ωB97M-V with measured sublimation enthalpies and rev-vdW-DF2's formation energy of the solid run on reaction Ru(CO)5(g) + 6 AlH3(N(CH3)3)(g) → RuAl6(s) + 6 N(CH3)3(g) + 5 CO(g) + 9 H2(g) (remark: this method missed its lab check) finished: reaction enthalpy at 298 K = 0.28 eV
HSE06 (partly with r2SCAN force constants) + T-matrix and Boltzmann transport run on ZnInGaO4 [R3m], Sb on Ga's site, ordered model, neutral, 1e20 defects/cm³ (remark: the same calculation in r2SCAN missed its lab check; the real, disordered material conducts heat much less well) finished: mean phonon-defect scattering rate from the mass change alone (0.5 THz) = 0.0030 ns⁻¹, mean phonon-defect scattering rate from the mass change alone (1 THz) = 0.049 ns⁻¹, mean phonon-defect scattering rate from the mass change alone (1.5 THz) = 0.28 ns⁻¹, mean phonon-defect scattering rate from the mass change alone (2 THz) = 0.97 ns⁻¹, mean phonon-defect scattering rate from the mass change alone (3 THz) = 1.9 ns⁻¹, mean phonon-defect scattering rate from the mass change alone (4 THz) = 24 ns⁻¹